α-phase Al2O3(0001) surface after hydroxylation, with an areal density of bridging OH of 15.3 nm⁻², reaction O-H* + TiCl4 → O-TiCl3* + HCl (first ligand exchange), 1.37 nm² surface cell by r²SCAN+rVV10 → Ti-O bond length of the newly formed bond in the product 1.70 Å
HfZrO4 (P21), Zn on Hf's site, an ordered alloy by G0W0 from r²SCAN + r²SCAN relaxation energies (remark: the host's gap may be too narrow; the carriers probably lie mostly on the host's atoms; a doubtful quasiparticle; not converged with the cell's size; not checked against measurements) → (0/2-) level relative to the valence band maximum 1.25 eV
La-doped polar orthorhombic Hf0.5Zr0.5O2 (Pca2₁) with La on 6.25% of cation sites and charge-compensating vacancies on 1.56% of O sites, coherently strained (111) film, -1% biaxial, disorder represented by one Hf15Zr15La2O63 quasirandom cell, single ferroelectric domain, 1-axis long, 3-axis parallel to the fluorite-referenced polarization by DFT (PBEsol) (remark: not checked against measurements) → e33 -1.57 C/m², e31 -1.25 C/m², e32 -1.61 C/m², e15 -0.28 C/m², e24 0.69 C/m²
bare Si0.5Ge0.5(100) slab with surface dimers buckled in a p(2 × 2) pattern, C atom (in C3H9Si; bonded to 3 H and Si; one of 3 alike) of reacted SiMe3Cl (split into C3H9Si (on Ge) and Cl (on Si)), surface coverage 0.82 nm⁻² by PBEsol ΔSCF on r²SCAN+rVV10 geometries (remark: not checked against measurements; one random arrangement of the alloy; other products may be lower) → C 1s BE shift referenced to C attached to 3 H and one Si in chlorotrimethylsilane vapor -1.25 eV
monoclinic hafnium(IV) oxide, V_O-Zr_Hf associate, O site surrounded by 4 Hf atoms averaging 2.20 Å away, m_tot(q = +1) = 1 μB, m_tot(q = 0) = 0 μB, q = +1 not in its ground-state configuration by r2SCAN meta-GGA (remark: such values missed their lab check) → emission FWHM at 0 K for electron capture in charge state +1 0.47 eV
amorphous indium gallium oxide with an atomic In:Ga ratio of 1:2, O atom (bonded to 2 In and 1 Ga; 3.79 Å from the defect) at interstitial H (charge -1; as H on metal; nearest metals In at 1.8 Å, In at 2.0 Å, Ga at 2.8 Å, In at 3.0 Å and In at 3.6 Å) by r2SCAN meta-GGA (remark: such values missed their lab check; a learned potential made the glass; usually not the lowest form at this charge; includes a lasting rearrangement of the glass) → C_Q(¹⁷O) 5.30 MHz, electric field gradient asymmetry parameter 0.40
bare W(110), pentakis(dimethylamido)tantalum adsorbed on a full inhibitor layer of aniline (bound by aniline → C6H6N* + ½ H2; 2.0 per nm²), less one molecule per cell,, 1.48 nm² cell by optB88-vdW//r²SCAN+rVV10 (remark: not checked against measurements) → adsorption energy for molecular (undissociated) adsorption, negative if favourable -1.32 eV
Cl adatom overlayer on Al/Rh-terminated RhAl(110), surface cell area 1.01 nm² by optB88-vdW//rev-vdW-DF2 (remark: not checked against measurements; at best metastable in rev-vdW-DF2) → E_f per adsorbate at 10.9 nm⁻² (average, referenced to Cl2(g)) -1.52 eV
monoclinic (P21/c) ZrO2 with Gd on 6.25% of the cation sites and Ta on 6.25% of the cation sites, stress-free, one quasi-random Zr28Gd2Ta2O64 cell by HSE06 hybrid DFT (remark: not checked against measurements; 4f levels left out) → theoretical energy gap (counting any defect levels) 5.15 eV
gaseous SnMe3F, name: fluorotrimethyltin by ωB97M-V//ωB97X-D3(BJ) → proportion of C 2p character in the vertically ionised molecular orbital 67 %, proportion of Sn 5p character in the vertically ionised molecular orbital 14 %, proportion of F 2p character in the vertically ionised molecular orbital 7 %, proportion of H 1s character in the vertically ionised molecular orbital 6 %, rms radius of the hole orbital for vertical ionization 2.0 Å
cubic metallic silver (Fm-3m, #225), isolated [110] wire in vacuum, 1.32 nm in diameter,, 23 atoms/cell, 300 K, I ∥ wire axis by PBEsol + non-self-consistent spin-orbit coupling on rescaled r²SCAN geometries (remark: not checked against measurements) → ballistic Landauer conductance at μ − EF = -0.2 eV 16.8 G₀, ballistic Landauer conductance at μ − EF = -0.1 eV 16.1 G₀, ballistic Landauer conductance at μ − EF = +0.1 eV 16.1 G₀, ballistic Landauer conductance at μ − EF = +0.2 eV 16.0 G₀
otherwise clean (001) surface of Si0.75Ge0.25, 2×1 reconstructed, reaction Cl* + H* → HCl(g) (recombinative desorption) at neighbouring atoms of two dimers in one row (Si-Cl and Si-H), 2.41 nm² surface cell by RPBE//r²SCAN+rVV10 (remark: not checked against measurements; one random arrangement of the alloy) → reaction energy with products at infinite separation 2.09 eV
transition state in the aqueous cleavage of the Hf-N bond of Hf(NH2)3-NHHf(NH2)3 (a cluster model of a nitrogen-rich nitride of Hf) by acid hydrolysis with H3O⁺, 3 further explicit waters, etchant at 1 mol/L, hydrolysis; at this point: Hf-N breaks by ωB97M-V/SMD//B3LYP-D4 → Hf–N(leaving group) Wiberg bond index 0.08, IAO atomic charge at the Hf centre 1.67 e, partial charge on the leaving nitrogen from intrinsic atomic orbital analysis -0.99 e
gas-phase dissociation LaEtCl2 → LaCl2 + C2H5 by PBE0-D3(BJ)//ωB97X-D3(BJ) (remark: not checked against measurements) → dissociation energy at 0 K 2.64 eV
Si(111) terminated with one H per outermost Si atom, etch step (*Si)GeBr3 + H(g) → *Si• + GeHBr3(g) (H• breaking the last Ge-Si back bond, from the Ge side), 1.15 nm² surface cell by r²SCAN+rVV10 (remark: not checked against measurements; its electronic state is in doubt) → E(adsorbed products) − E(separated reactants) -0.88 eV, E_des(product) 0.35 eV
MoBr4 adsorbed on Mo(110) with an Zn precoverage of 14.3 nm⁻², surface cell area 1.12 nm² by rev-vdW-DF2 → minimum bond length from adsorbed-species molybdenum to surface zinc 2.56 Å, minimum bond length from adsorbed-species bromine to surface zinc 2.58 Å, Mo–Br bond length in the adsorbate 2.59 Å